Computed values

| Crystal | Functional | Remark | ΔEr (each adsorbed species calculated separately) [eV] |
|---|---|---|---|
| the reaction NHNH* → NHN* + H* on Ru(0001) | RPBE//rev-vdW-DF2 | not checked against measurements | -0.17 |